Simulation summary

| formula | case | method | remark | log₁₀ of the desorption rate coefficient in s⁻¹ at 200 °C | log₁₀ of the desorption rate coefficient in s⁻¹ at 300 °C | log₁₀ of the desorption rate coefficient in s⁻¹ at 400 °C |
|---|---|---|---|---|---|---|
| CH2NCCH on the Al/Cu-terminated η2-CuAl(001) surface, with a the longest and b the shortest cell axis | - | detailed balance with unit sticking on r2SCAN+rVV10//rev-vdW-DF2 | the same calculation in rev-vdW-DF2 missed its lab check on binding energies | -19.7 | -13.0 | -8.3 |
| CO2 adsorbed on Al/Cu-terminated θ-CuAl2 (101) slab | - | detailed balance with unit sticking on optB88-vdW//rev-vdW-DF2 | the same calculation in rev-vdW-DF2 missed its lab check on binding energies | 7.9 | 9.4 | 10.4 |
| Al(N(CH3)2)2Br adsorbed on Al-terminated D0₂₃-ZrAl3(110) | - | detailed balance with unit sticking on r2SCAN+rVV10//rev-vdW-DF2 | the same calculation in rev-vdW-DF2 missed its lab check on binding energies | -13.5 | -7.7 | -3.6 |
| Al(acac)(CH3)2 adsorbed on Al/Ru-terminated RuAl(110) | acac: acetylacetonate | detailed balance with unit sticking on rev-vdW-DF2 | this method missed its lab check on binding energies | -5.0 | -0.5 | 2.6 |
| 1,3-cyclohexadiene/Ir(100) adsorption system | chd: 1,3-cyclohexadiene | detailed balance with unit sticking on RPBE//rev-vdW-DF2 | the same calculation in rev-vdW-DF2 missed its lab check on binding energies | 4.2 | 6.7 | 8.4 |
| C2H2 adsorbed on Si/Ti-terminated C54-TiSi2(131) (axes a < b < c) | - | detailed balance with unit sticking on RPBE//rev-vdW-DF2 | the same calculation in rev-vdW-DF2 missed its lab check on binding energies | -6.0 | -1.9 | 0.9 |
| Hacac adsorbed on Al-terminated Ni2Al3(10-11) | Hacac: acetylacetone (enol) | detailed balance with unit sticking on RPBE//rev-vdW-DF2 | the same calculation in rev-vdW-DF2 missed its lab check on binding energies | 4.3 | 6.9 | 8.8 |
| EtCpH adsorbed on Al-terminated NiAl(100) | EtCpH: 1-ethylcyclopentadiene | detailed balance with unit sticking on RPBE//rev-vdW-DF2 | the same calculation in rev-vdW-DF2 missed its lab check on binding energies | 5.5 | 7.9 | 9.6 |